rhombohedral Sr2Pd6GaP in R-3m by r2SCAN meta-GGA => N_4d(EF) of Sr in states/(eV·Sr atom) 0.043, N_4d(EF) of Pd in states/(eV·Pd atom) 0.064, N_4s(EF) of Ga in states/(eV·Ga atom) 0.001, N_4p(EF) of Ga in states/(eV·Ga atom) 0.033, N_3p(EF) of P in states/(eV·P atom) 0.097